Simulation summary

r2SCAN predicts that the (331) Heusler Au2HfIn surface has a surface energy γ of 1.05 J/m².
r2SCAN predicts that Na3CrO4 (P-42m, #111) has a mass density of 2.66 g/cc, an energy relative to competing phases of 44 meV per atom and a cohesion energy of 4.20 eV per atom.